We ran DFT-PBEsol on the neutral $\mathrm{Se_{i}}$ defect in Cd$_5$SSe$_4$ (I$\bar{4}$, #82) (relative to the pure elements, supercell of 30 atoms) and found that its E$_{form}$ is 1.52 eV.
When the neutral $\mathrm{Ti_{Ga}}$ defect in MgTi$_2$FeIr$_2$Ga$_2$ (P$\bar{4}$m2, #115) (relative to the pure elements, supercell of 32 atoms) is calculated with MACE-MPA-0 (machine-learned potential), the E$_{form}$ is 0.19 eV.
When the neutral $\mathrm{Vac_{P}}$ defect (site 5 of 5) in Ba$_2$P$_7$I (P2$_1$/m, #11) (relative to the pure elements, supercell of 40 atoms) is calculated with DFT-HSE06 (remark: doubtful: it includes the strain energy of another functional's geometry), the E$_{form}$ is 2.24 eV.
We ran SevenNet-0 (machine-learned potential) on the neutral $\mathrm{Pb_{Se}}$ defect (next to 3 Ba, 2 Pb and 1 Sr) in Ba$_2$SrPbSe$_4$ (P2/m, #10) (relative to the pure elements, supercell of 32 atoms) and found that its E$_{form}$ is 2.90 eV.
When the neutral $\mathrm{Vac_{Al}}$ defect in Ta$_2$WAl (P4/mmm, #123) (relative to the pure elements, supercell of 32 atoms) is calculated with DFT-r2SCAN, the E$_{form}$ is 2.88 eV.
When the neutral $\mathrm{Vac_{Rh}}$ defect in Ru$_4$Rh$_3$ (P6$_3$/m, #176) (supercell of 28 atoms, under ruthenium-rich conditions) is calculated with DFT (LDA) (remark: doubtful: it includes the strain energy of another functional's geometry), the E$_{form}$ is 2.65 eV.
We ran DFT-r2SCAN on the neutral $\mathrm{Vac_{Fe}}$ defect in TaFe$_2$Sn (Fm$\bar{3}$m, #225) (relative to the pure elements, supercell of 32 atoms) (remark: not the ground state) and found that its E$_{form}$ is 0.21 eV.
When a neutral Si vacancy (next to 4 Ge) in Si4CGe3 (P-4m2) (64-atom cell, from the pure elements) is calculated with optPBE-vdW (remark: doubtful: it includes the strain energy of another functional's geometry), the E$_{form}$ is 0.67 eV.
We ran DFT-PBEsol on the neutral $\mathrm{Te_{Hf}}$ defect (11-fold site) in Hf$_6$PtTe$_2$ (P31m, #157) (relative to the pure elements, supercell of 27 atoms) and found that its E$_{form}$ is 0.94 eV.
When the neutral $\mathrm{H_{i}}$ defect in Au$_2$Al (I4$_1$/amd, #141) (supercell of 30 atoms, under gold-rich conditions) is calculated with PET-OMAD-S (machine-learned potential), the E$_{form}$ is 0.70 eV.
We ran r2SCAN+SOC on the neutral $\mathrm{Vac_{S}}$ defect in Sc$_4$SeS$_2$ (R$\bar{3}$m, #166) (relative to the pure elements, supercell of 28 atoms) and found that its E$_{form}$ is 4.80 eV.
We ran DFT-r2SCAN on the neutral $\mathrm{B_{i}}$ defect in Hf$_4$NO (P$\bar{1}$, #2) (relative to the pure elements, supercell of 36 atoms) and found that its E$_{form}$ is -0.38 eV.